Calculated properties

Within LAK + Landauer transport, bcc-W ATGB Σ3 (33-2)/(-1 -1 14) (tilt axis [1-10]) (remark: the same calculation in r2SCAN missed its lab check) is found to have a specific resistance of 1.75 fΩ m², a mean electron reflection probability (incident from the (33-2) grain) of 55.6 %, a mean electron reflection probability (incident from the (-1 -1 14) grain) of 58.2 % and a Landauer conductance per area of 0.3254 ×10¹⁵ S/m².

interstitial H near the interface of SiO2 on Si(110) (7.7 Å into the Si from interface 1, bonded to 2 Si at charge +1, bonded to 1 Si at charge -1) was studied in HSE06 (remark: one site in one model), where its net spin moment (charge state 0) equals 1 μB, its length of the H atom's shortest bond, to Si (charge state 0) equals 1.601 Å, its intrinsic atomic orbital (IAO) charge of the H atom (charge state 0) equals -0.11 e and its largest Hirshfeld spin of one atom, on Si (charge state 0) equals 0.22 μB.

Within transition-state theory on ωB97M-V//r2SCAN+rVV10, the reaction N-H* + Ru(EtCp)2 → N-Ru(EtCp)* + EtCpH (Ru(EtCp)2 = bis(ethylcyclopentadienyl)ruthenium) at a full inhibitor layer of methanesulfonic acid (bound by MeSO3H + NH2* → CH3SO3* + NH3; 3.4 per nm²), less one molecule per cell, on a-Si$_3$N$_4$ surface bearing 4.3 NH$_2$ groups and 4.3 NH groups per nm² (lateral cell area 1.16 nm², under 10 Pa of gas) (remark: not checked against measurements; a spectator ligand has slipped on or left its metal; an unconfirmed saddle; its edge-sharing tetrahedra may be unusually reactive; one patch of a glass that a learned potential made; the separated products may be too high; the slab has a lower form; with estimated vibrations) is found to have a log10 of the net rate per site in s⁻¹, ignoring competing reactions (150 °C) of -34.2, a log10 of the net rate per site in s⁻¹, ignoring competing reactions (250 °C) of -28.0 and a log10 of the net rate per site in s⁻¹, ignoring competing reactions (350 °C) of -23.7.

A surface Zn atom (bonded to 4 O; 1.0 Å below the adsorbate-free surface's top heavy atom; one of 2 alike) beside intact adsorbed SiF4 on a-InGaZnO$_4$ with OH coverage of 6.9 nm⁻² (adsorption density 0.86 nm⁻²) was studied in r2SCAN on r2SCAN+rVV10 geometries (remark: one small patch, and a learned potential made the glass; the surface is metastable, as it has a lower form; a bond of the surface opens), where its Bader charge of Zn (ground state) equals 1.34 e, its Bader charge of Zn (with the core hole, counting its charge) equals 1.94 e and its range of the initial-state Zn 2p3/2 shifts over the like atoms (highest less lowest) equals 0.32 eV.

polar orthorhombic Hf$_{0.5}$Zr$_{0.5}$O$_2$ whose cation sites are 12.5% Y and 6.25% Ti, with 3.12% of the O sites vacant to compensate (fully relaxed, one Hf$_{13}$Zr$_{13}$Y$_4$Ti$_2$O$_{62}$ SQS, uniform shift-across (SA) switching path through Pbcm, O passing through the cation planes) was studied in HSE06 on r2SCAN+rVV10 geometries, where its theoretical band gap (at the transition state) equals 4.7 eV.

Within LAK, interstitial O in a stack of orthorhombic Hf0.5Zr0.5O2 between W(001) electrodes (6.6 Å from the electrode's outer plane at interface 1, in the orthorhombic Hf0.5Zr0.5O2, 7.5×10¹³ per cm²) (remark: one site in one model; the defect moves or rebonds away from this site) is found to have a charge state at the electrode's Fermi level of -2 e, a number of Bader electrons that the electrode gains from the defect of -0.87 and a Bader charge of the O atom of -1.38 e.

Within B2GP-PLYP-D3(BJ)//ωB97X-D3(BJ), the gas-phase reaction e + SiH$_3$F → SiH$_2$F + H⁺ + 2e (remark: not checked against measurements) is found to have a thermochemical threshold energy at 0 K of 17.49 eV.

Within PBE0-D3(BJ)//ωB97X-D3(BJ), the gas-phase dissociative ionization e⁻ + SeH(OMe) → Se(OMe) + H⁺ + 2 e⁻ (remark: not checked against measurements) is found to have a thermochemical threshold energy at 0 K of 16.51 eV.

the reaction CH2NH2* → CH2NH* + H* on Si-terminated NiSi2(111) was studied in harmonic transition-state theory on RPBE//rev-vdW-DF2, where its log10 of the forward rate constant in s⁻¹ (200 °C) equals 0.8, its log10 of the forward rate constant in s⁻¹ (300 °C) equals 2.7, its log10 of the forward rate constant in s⁻¹ (400 °C) equals 4.0 and its log10 of the backward rate constant in s⁻¹ (300 °C, per site at unit coverages) equals 4.8.

Within rev-vdW-DF2, gaseous Pt(C10H5F7NO)2 (C10H5F7NO has SMILES [O-]C(=Cc1ccccn1)C(F)(F)C(F)(F)C(F)(F)F) (from the crystal with space group P21/c, 2 formula units per primitive cell, hypothetical packing copied from the Pd analogue) is found to have a dipole moment of 1.84 D, a mean Pt-O bond length of 1.997 Å and a mean Pt-N bond length of 2.041 Å.

Within r2SCAN-D4//ωB97X-D3(BJ), the gas-phase ligand-exchange reaction HfCl$_4$ + AlH$_3$ → HfHCl$_3$ + AlH$_2$Cl (remark: not checked against measurements) is found to have a reaction enthalpy at 298 K of 37.6 kJ/mol.

Within r²SCAN, hafnium dioxide (HfO$_2$) in #14 (baddeleyite phase, a < b < c, β = 100°, equibiaxial tensile strain in the (100) plane, relaxed along the plane normal) is found to have a biaxial modulus (at small strain) of 439 GPa.